Computed values

ZrCoCuAl in F-43m, No. 216 by r²SCAN => modulus of rigidity (G) 69.4 GPa, modulus of elasticity in tension 179 GPa, Poisson ratio (ν) 0.29, ρ_calc 6.82 g/cm3, modulus of hydrostatic compression 140 GPa, universal anisotropic index 0.21
MgFeV(P2O7)2 in P1, No. 1 by r2SCAN+U => elastic stiffness C44 55.2 GPa, elastic stiffness C55 57.6 GPa, elastic stiffness C66 38.2 GPa, elastic stiffness C14 5.5 GPa, elastic stiffness C15 -2.3 GPa, elastic stiffness C16 19.0 GPa
CeLu3Ru3 in R3m, No. 160 by r²SCAN => atomic volume 20.7 A^3/atom
CaYFe2O6 in Pmn21 by r2SCAN+U => elastic stiffness C11 308 GPa, elastic stiffness C12 110 GPa, elastic stiffness C13 114 GPa, elastic stiffness C22 250 GPa, elastic stiffness C23 119 GPa, elastic stiffness C33 274 GPa
ordered Hf0.5Ti0.5B2 in P6/mmm, No. 191 by r²SCAN => modulus of rigidity (G) 259 GPa, modulus of elasticity in tension 582 GPa, Poisson ratio (ν) 0.12, ρ_calc 8.11 g/cm3, modulus of hydrostatic compression 256 GPa, universal anisotropic index 0.15
Li2PdAuCd4 in P4/mmm, No. 123 by r²SCAN => unscreened free-carrier plasma energy ħω_p 7.78 eV, minimum Drude plasma frequency over polarization directions 7.70 eV, energy of the lowest plasmon mode 8.03 eV, Q_LSP (−ε′/ε″) at 633 nm 3.1, opaque-surface solar absorptance α_sol 20 %, visible transmittance T_vis at a film thickness of 10 nm 53 %
BaSrMnTe3 in Cmcm, No. 63 by r2SCAN+rVV10 => dE_g/dP -107 meV/GPa, calculated change in band gap per unit volumetric strain 2.86 eV, calculated rate of change of the minimum vertical gap with the natural logarithm of volume 1.19 eV, normalized volume derivative of the magnetic moment, (V/M)(dM/dV) 0.05, modulus of hydrostatic compression 26.7 GPa
Li4TmY3Se8 in R-3m by r²SCAN => formation energy per atom -1.96 eV atom⁻¹